Formula & Symmetry & System & Theory & Remark & Substitution energy [eV] \\
\hline
Zr$_2$AlN MAX phase & - & Ga substituting for Al (Ga$_{\mathrm{Al}}$), site fraction 1/8 & SevenNet-0 (machine-learned potential) & - & -0.17 \\
LuAu$_2$In & Fm$\bar{3}$m, no. 225 & Ag substituting for In (Ag$_{\mathrm{In}}$), site fraction 1/8 & PET-OMAD-S (machine-learned potential) & - & 0.56 \\
MnP-type iridium monosilicide & Pnma, no. 62 & Ga substituting for Si (Ga$_{\mathrm{Si}}$), site fraction 1/16 & DFT (PBE) & - & 0.77 \\
TaNb$_2$N$_3$ & P$\bar{6}$m2, no. 187 & W substituting for Ta (W$_{\mathrm{Ta}}$), site fraction 1/4 & r2SCAN meta-GGA & doubtful: it includes the strain energy of another functional's geometry & 1.69 \\
ordered Ge$_{1.5}$Si$_{1.5}$N$_4$ & C2, no. 5 & B substituting for Ge (B$_{\mathrm{Ge}}$) (site 1 of 2), site fraction 1/6 & WC & doubtful: it includes the strain energy of another functional's geometry & -0.23 \\
germanium nitride (Ge$_3$N$_4$) & I$\bar{4}$3d, no. 220 & O substituting for N (O$_{\mathrm{N}}$), site fraction 1/16 & r2SCAN+rVV10 & doubtful: it includes the strain energy of another functional's geometry & -0.23 \\
HfZr$_2$N$_3$ & P$\bar{3}$m1, no. 164 & Nb substituting for Zr (Nb$_{\mathrm{Zr}}$), site fraction 1/8 & r2SCAN meta-GGA & - & 1.60 \\
CuPt-ordered In$_{0.5}$Ga$_{0.5}$P & - & Si substituting for P (Si$_{\mathrm{P}}$) (next to 3 Ga and 1 In), biaxially strained by +1.5% in the (0001) plane ({111} in cubic notation), substituted fraction 1/14 & PET-OMAD-S (machine-learned potential) & - & 1.21 \\
MnP-type nickel monosilicide & Pnma, no. 62 & Al substituting for Si (Al$_{\mathrm{Si}}$), site fraction 1/16 & MACE-MPA-0 (machine-learned potential) & - & -0.06 \\
VRu$_2$Fe & Fm$\bar{3}$m, no. 225 & Mo substituting for vanadium (Mo$_{\mathrm{V}}$), site fraction 1/8 & MACE-MPA-0 (machine-learned potential) & - & 1.05 \\
LiCuO & I4/mmm, no. 139 & Zn substituting for Li (Zn$_{\mathrm{Li}}$), site fraction 1/12 & DFT (PBEsol) & doubtful: it includes the strain energy of another functional's geometry & 2.88 \\
cesium hexachlororhenate (Cs$_2$ReCl$_6$) & Fm$\bar{3}$m, no. 225 & W substituting for Re (W$_{\mathrm{Re}}$), site fraction 1/4 & PET-OMat-S (machine-learned potential) & - & -0.70 \\
MoSi3C4 & Cm & Ga substituting for Si (site 5 of 6), 1 in 12 & r2SCAN meta-GGA & doubtful: the cell isn't fully relaxed & 1.27 \\
lithium zinc phosphide (LiZnP) & F$\bar{4}$3m, no. 216 & Pb substituting for Li (Pb$_{\mathrm{Li}}$), site fraction 1/16 & r2SCAN meta-GGA & - & 5.35 \\
Ga2AlN3 & R3 & Si substituting for Ga (site 2 of 2), 1 in 16 & PET-OMAD-S (machine-learned potential) & - & -1.31 \\
FeB-type titanium monoboride & - & Nb substituting for Ti (Nb$_{\mathrm{Ti}}$), site fraction 1/16 & DFT (PBEsol) & - & 0.04 \\
θ-CuGa2 & P4/mmm & Li substituting for Cu, 1 in 8 & MACE-MPA-0 (machine-learned potential) & - & -0.34 \\
W$_3$GeSi$_5$ & Fmm2, no. 42 & Zr substituting for W (Zr$_{\mathrm{W}}$) (next to 1 Ge and 9 Si), site fraction 1/9 & PET-OMat-S (machine-learned potential) & - & -0.04 \\
Al$_2$Bi$_2$Te$_3$ & R$\bar{3}$m, no. 166 & Se substituting for Te (Se$_{\mathrm{Te}}$) (3-fold site), site fraction 1/12 & DFT (PBEsol) & - & -0.55 \\
iron palladium (FePd) & R$\bar{3}$m, no. 166 & Cr substituting for Fe (Cr$_{\mathrm{Fe}}$), site fraction 1/16 & PET-OMat-S (machine-learned potential) & - & 0.28 \\
ordered Cd$_{0.5}$Zn$_{0.5}$S$_{0.5}$Se$_{0.5}$ & R3m, no. 160 & Al substituting for Zn (Al$_{\mathrm{Zn}}$), site fraction 1/7 & PET-OMAD-S+D3(BJ) (machine-learned potential) & - & -0.03 \\
ThIrGa & P31m, no. 157 & Cu substituting for Ir (Cu$_{\mathrm{Ir}}$) (next to 3 Ga and 6 Th), site fraction 1/9 & DFT (PBEsol) & - & 1.39 \\
ordered Ge$_{0.5}$Si$_{2.5}$N$_4$ & R$\bar{3}$m, no. 166 & S substituting for N (S$_{\mathrm{N}}$) (next to 4 Si), site fraction 1/16 & DFT (PBEsol) & doubtful & 4.12 \\
ZnSiPAs & R3m, no. 160 & Li substituting for Zn (Li$_{\mathrm{Zn}}$), site fraction 1/7 & rev-vdW-DF2 & - & -0.26 \\
ScGe$_2$SbSe$_5$ & - & Cd substituting for Sb (Cd$_{\mathrm{Sb}}$) in a sheet, site fraction 1/4 & PET-OMAD-S (machine-learned potential) & - & -0.74 \\
rutile germanium dioxide & P4$_2$/mnm, no. 136 & Ga substituting for Ge (Ga$_{\mathrm{Ge}}$), site fraction 1/8 & MACE-MPA-0+D3(BJ) (machine-learned potential) & - & 0.70 \\
MoRe$_3$S$_4$Te$_4$ & R3m, no. 160 & Sb substituting for Te (Sb$_{\mathrm{Te}}$) (next to 3 Re), site fraction 1/8 & DFT (PBE) & - & 0.42 \\
Co2PtPdSi2 & P-4m2 & Au substituting for Pd, 1 in 4 & PET-OMat-S (machine-learned potential) & - & 0.92 \\
Ga$_3$Al$_3$As$_2$Sb$_4$ & P1, no. 1 & Si substituting for Sb (Si$_{\mathrm{Sb}}$) (site 2 of 4), site fraction 1/8 & LAK & doubtful: it includes the strain energy of another functional's geometry & 1.08 \\
YSc3B8 & P6/mmm & C substituting for B (site 1 of 2), 1 in 16 & r2SCAN meta-GGA & - & 0.54 \\
Mg$_2$CdZn$_3$O$_6$ & P3m1, no. 156 & F substituting for O (F$_{\mathrm{O}}$) (site 5 of 6), site fraction 1/18 & DFT (PBE) & - & -1.00 \\
α-lead(II) oxide & P4/nmm, no. 129 & Sn substituting for Pb (Sn$_{\mathrm{Pb}}$), site fraction 1/16 & DFT-LDA & doubtful: it includes the strain energy of another functional's geometry & -0.51 \\